Simulation summary

## a-SiO2 (4.1 OH/nm²), reaction C4H12NSi* + H2O → C4H13NOSi + H* at a full inhibitor layer of bis(dimethylamino)dimethylsilane (bound by SiMe2(NMe2)2 + H* → SiC4H12N* + C2H7N; 2.1 per nm²), 1.45 nm² cell
r2SCAN+rVV10 results
remark: one patch of a glass that a learned potential made; the slab has a lower form
d_TS(Si–O) of the bond formed in the reaction: 1.89 angstrom
d_TS(H–O) of the bond formed in the reaction: 1.75 angstrom
O–H separation at the saddle point for the bond that breaks: 0.98 angstrom
Si–O separation at the saddle point for the bond that breaks: 2.11 angstrom
lower bound on the saddle-point imaginary frequency: 126 1/cm
ZPE correction to E_TS (reference: separated reactants): 0.12 eV